beta-tungsten monoboride (+1.6% uniaxial deformation along [010], cell otherwise fixed) was studied in DFT (LDA), where its electronic density of states near the Fermi level (within about 0.2 eV) equals 0.424 states/eV per atom and its ⟨v_F⟩ equals 6.358 10⁵ m/s. Lu2Mn2O7 (Fd-3m) (at 4 GPa) was studied in DFT-r2SCAN, where its largest on-site spin moment equals 2.888 μ_B. Ag3TeO3F3 (R3, #146) was studied in DFT-r2SCAN, where its lattice parameter a equals 5.959 angstrom, its crystal density equals 6.521 g/cm^3 and its mean NN distance equals 2.060 angstrom. Within DFT-r2SCAN, Mo2IrPt5 (Amm2, #38) ((001) in-plane biaxial strain of +2%, no out-of-plane cell relaxation) is found to have an electronic density of states near the Fermi level (within about 0.2 eV) of 0.741 states/eV per atom, an energy relative to the unstrained structure of 23.40 meV/atom and an average of the two in-plane principal stresses (tension taken as positive) of 11.91 GPa. BaAu2Al2 (P4/nmm, #129) (pressurized to 0.5 GPa) was studied in DFT-r2SCAN, where its electronic density of states near the Fermi level (within about 0.2 eV) equals 0.572 states/eV per atom. Within LAK, Lu2NiIrAl4 (Amm2, #38) is found to have an electronic density of states near the Fermi level (within about 0.2 eV) of 0.458 states/eV per atom. Rb2MgCdF6 (Fm-3m) was studied in DFT-HSE06, where its volume per atom equals 15.4 Å³/atom. NbPt7 (Fm-3m) was studied in MACE-MPA-0 (machine-learned potential) (remark: without LO-TO splitting), where its highest optical phonon frequency at Γ equals 180 cm-1. MnP2 (manganese diphosphide) (P6/mmm, #191) was studied in optB88-vdW (remark: not the ground state; doubtful: this method may have relaxed the cell to another structure than the given one), where its electronic density of states near the Fermi level (within about 0.4 eV) equals 0.775 states/eV per atom, its spin polarisation of the electronic states near the Fermi level equals -8.37 % and its largest on-site spin moment equals 3.974 μ_B. Within DFT-r2SCAN, Cu6Pd2BiSb (P-6m2, #187) (lattice fixed to that of Cu6In2BiSb) is found to have a R(589 nm) of 62.37 %, a refractive index n (λ = 589 nm) of 2.635, a k (589 nm) of 3.847, a refractive index n (λ = 193 nm) of 1.129 and a k (193 nm) of 1.796. AuSi2 (Pbca, #61) ([100]–[001] shear strain: +4.5%) was studied in DFT-PBEsol, where its energy relative to the unstrained structure equals 5.504 meV/atom and its shearing stress (τ) equals 2.271 GPa. C6At6 (P21/c) was studied in rVV10, where its G_VRH equals 11.45 GPa, its modulus of elasticity (Hill average) equals 29.55 GPa, its ν_H equals 0.290, its longitudinal sound speed in the polycrystalline material equals 2.372 km/s and its v_t (polycrystal) equals 1.289 km/s. Within DFT-HSE06, FePt4Zn (P4/mmm, #123) (-1.5% (001) biaxial strain) is found to have a net magnetic moment μ of 0.65 Bohr magnetons per atom. Within evGW0@r²SCAN, Sn2Cd3SeTe4 (Cm, #8) is found to have a computed E_g (direct) of 1.646 eV. CO2 (P6222) was studied in DFT (LDA) (remark: doubtful), where its direction-averaged hole mass m_h (harmonic mean) equals 1.748 m_0. Rb3K2LiSb2 (R-3m) was studied in PET-OMAD-S (machine-learned potential), where its wavenumber of the lowest-lying optical phonon at the Brillouin zone centre (negative if imaginary) equals 37.50 cm-1. Sc2CoRh3Sn2 (Fmmm, #69) (+1.5% axial strain in the [100] direction) was studied in PBEsol+DMFT, where its maximum dynamically screened moment of a d shell in the paramagnetic state equals 0.315 μ_B, its largest instantaneous d-shell moment m_inst equals 1.447 μ_B and its quasiparticle mass renormalisation equals 1.234. BiS (bismuth monosulfide) (P-3m1, #164) was studied in rev-vdW-DF2, where its volume per atom equals 27.4 Å³/atom. Pb2CdSnTe4 (R3m) (at 0.5 GPa) was studied in DFT-r2SCAN, where its volume per atom equals 32.1 Å³/atom. Within vdW-DF3-opt1, TaWV2C4 (C2/m) is found to have an electronic density of states near the Fermi level (within about 0.2 eV) of 0.439 states/eV per atom. In3B5N5P3 (P3m1) was studied in r²SCAN+D3(BJ), where its crystal density equals 4.807 g/cm^3, its mean NN distance equals 1.944 angstrom, its lattice parameter a equals 2.873 angstrom, its cell length c equals 27.14 angstrom and its average distance from the In site to its first coordination shell equals 2.548 angstrom. Within LDA+SOC, MnPt2Ga (Fm-3m, #225) is found to have an electronic density of states near the Fermi level (within about 0.2 eV) of 0.579 states/eV per atom, a largest on-site spin moment of 3.562 μ_B and a largest magnitude of the atomic orbital moment μ_L of 0.033 μ_B. Within r²SCAN+rVV10, TaW4Co4 (I4/mmm, #139) is found to have a formation energy from the elements of 0.31 eV atom⁻¹. Within DFT-r2SCAN, RhPdP (P4/nmm, #129) is found to have a crystal density of 9.242 g/cm^3, a mean NN distance of 2.283 angstrom, a lattice parameter a of 3.817 angstrom, a cell length c of 5.927 angstrom and an average P-site bond length (5 nearest neighbors) of 2.326 angstrom. W3Pd2 (I4/mmm, #139) (+2% (110) biaxial strain) was studied in TM, where its electronic density of states near the Fermi level (within about 0.2 eV) equals 0.769 states/eV per atom. Within BEEF-vdW, LiAuSe (Cmcm, #63) (remark: doubtful: it relaxed to a cell whose proportions differ from the given one's by over 8%) is found to have a compression modulus of 23 GPa. BaMoSbO6 (P312, #149) was studied in DFT-r2SCAN, where its electronic density of states near the Fermi level (within about 0.2 eV) equals 0.288 states/eV per atom. Na2H4InO4Br (P4/nmm) was studied in DFT-PBEsol, where its volume per atom equals 13.5 Å³/atom. CsLaSeTe (R3m) was studied in SevenNet-0 (machine-learned potential), where its wavenumber of the lowest-lying optical phonon at the Brillouin zone centre (negative if imaginary) equals 45.27 cm-1. U2Ni2In (P4/mbm, #127) was studied in DFT-HSE06, where its net magnetic moment μ equals 0.87 Bohr magnetons per atom. CuAgC8N6 (Cm, #8) was studied in r²SCAN+D3(BJ), where its formation energy from the elements equals 0.40 eV atom⁻¹. Mg3PdAu5Zn3 (Imm2, #44) (+0.5% axial strain in the [100] direction) was studied in DFT-PBEsol, where its electronic density of states near the Fermi level (within about 0.4 eV) equals 0.260 states/eV per atom, its energy relative to the unstrained structure equals 0.197 meV/atom and its applied uniaxial stress (σ > 0 for tension) equals 0.344 GPa.